Calculated properties

| Compound | Space group | Theory | Result |
|---|---|---|---|
| In(OH)3 | P1 | r2SCAN+rVV10 | magnetic moment per atom 0.0 μB per atom |
| Ga2BiNaO6 | R3, #146 | r2SCAN | magnetic moment per atom 0.0 μB per atom |
| Cu4Zr2YSi4 | Immm, #71 | PBE | incompressibility 131 GPa |
| CrMnTeSeI | Pnma, #62 | r2SCAN+rVV10 | maximum local magnetic moment 4.44 Bohr magnetons; magnetization 0.73 T; energy gain of the FM state over the most stable alternative spin configuration 9.9 meV per magnetic atom |
| Na2SnGeSe4 | P2/m | r2SCAN+rVV10 | ρ 4.90 g/cm^3; E_compound − E_competing phases 76 meV/atom; atomisation energy per atom 3.30 eV per atom; total density of states (TDOS) at E_F 0.35 per eV per atom |
| Ag5Zn2Fe3O10 | C2/m | PBE+U | magnetic moment per atom 0.2 μB per atom |
| AuCsO | I4/mmm, #139 | PBE | calculated band-gap energy 1.3 eV |
| Cs2BaBr4 | Pbam | r2SCAN+rVV10 | cell volume per atom 44 Å³/atom |